{"formula": "(11-20)-oriented MgZr2N surface", "sg": "R3m", "case": "9.8 Å slab", "xc": "r²SCAN+rVV10", "D(E) averaged from about 0.2 eV below to about 0.2 eV above EF [states/eV per atom]": 0.725}
{"formula": "InAl2C", "sg": "P63/mmc", "xc": "DFT (PBEsol)", "D(E) averaged from about 0.2 eV below to about 0.2 eV above EF [states/eV per atom]": 0.144, "isotropic shear modulus μ (Hill approximation) [GPa]": 59.69, "Hill Young's modulus EH [GPa]": 150.8, "c11 [GPa]": 253.8, "c12 [GPa]": 73.19, "c13 [GPa]": 19.80}
{"formula": "iron tetraboride (FeB4)", "sg": "P63/mmc", "case": "(10-10) face, 4.9 Å slab", "xc": "DFT (PBEsol)", "D(E) averaged from about 0.2 eV below to about 0.2 eV above EF [states/eV per atom]": 0.379, "electron spin polarization in an energy window around EF [%]": -24.09, "maximum site-projected spin moment [μ_B]": 0.850}
{"formula": "Y5Cu4Al", "sg": "P4/mmm", "xc": "r2SCAN meta-GGA", "D(E) averaged from about 0.2 eV below to about 0.2 eV above EF [states/eV per atom]": 0.568}
{"formula": "Ni3P", "sg": "Cmcm", "case": "(001) surface, 9.9 Å film", "xc": "DFT-LDA", "D(E) averaged from about 0.2 eV below to about 0.2 eV above EF [states/eV per atom]": 0.610}
{"formula": "TaPt2Ni", "sg": "Pmmn", "xc": "HSE06 hybrid DFT", "D(E) averaged from about 0.2 eV below to about 0.2 eV above EF [states/eV per atom]": 0.337}
{"formula": "(10-10)-oriented Hf6NO surface", "sg": "R-3", "case": "8.0 Å slab", "xc": "DFT (PBEsol)", "D(E) averaged from about 0.2 eV below to about 0.2 eV above EF [states/eV per atom]": 0.745}
{"formula": "(100)-oriented SrAg2Bi2 surface", "sg": "P4/nmm", "case": "9.5 Å slab", "xc": "r2SCAN meta-GGA", "D(E) averaged from about 0.2 eV below to about 0.2 eV above EF [states/eV per atom]": 0.370}
{"formula": "(001)-oriented TiNbAu surface", "sg": "P4/nmm", "case": "9.2 Å slab", "xc": "rMS-RPBEl", "D(E) averaged from about 0.2 eV below to about 0.2 eV above EF [states/eV per atom]": 1.210}
{"formula": "(110)-oriented LaAgCu surface", "sg": "C2/m", "case": "7.7 Å slab", "xc": "HSE06 hybrid DFT", "D(E) averaged from about 0.2 eV below to about 0.2 eV above EF [states/eV per atom]": 0.586}
{"formula": "Pd2AsTe", "case": "slab cut parallel to the (11-20) plane, around 8 angstroms thick, outermost tellurium swapped out for selenium", "xc": "TM", "remark": "doubtful", "D(E) averaged from about 0.2 eV below to about 0.2 eV above EF [states/eV per atom]": 0.437}
{"formula": "MoRu2Si", "sg": "P4/mmm", "case": "(110) surface, 4.0 Å film", "xc": "r2SCAN meta-GGA", "D(E) averaged from about 0.2 eV below to about 0.2 eV above EF [states/eV per atom]": 1.052}
{"formula": "(100)-oriented YCo2Ge2 surface", "sg": "I4/mmm", "case": "3.9 Å slab", "xc": "r²SCAN+rVV10", "D(E) averaged from about 0.2 eV below to about 0.2 eV above EF [states/eV per atom]": 0.914}
{"formula": "(001)-oriented YbFe4Ge2 surface", "sg": "P42/mnm", "case": "9.4 Å slab", "xc": "DFT (PBEsol)", "remark": "doubtful", "D(E) averaged from about 0.2 eV below to about 0.2 eV above EF [states/eV per atom]": 1.308}
{"formula": "Sr4Ca3", "case": "slab cut parallel to the (110) plane, ~10 Å thick ({110} of the parent cubic lattice), outermost Ca replaced by Sc", "xc": "DFT (PBEsol)", "D(E) averaged from about 0.2 eV below to about 0.2 eV above EF [states/eV per atom]": 2.260}
{"formula": "Zr2Rh2Ag", "sg": "P4/mbm", "case": "(100) surface, 7.5 Å film", "xc": "DFT (PBEsol)", "remark": "doubtful", "D(E) averaged from about 0.2 eV below to about 0.2 eV above EF [states/eV per atom]": 0.908}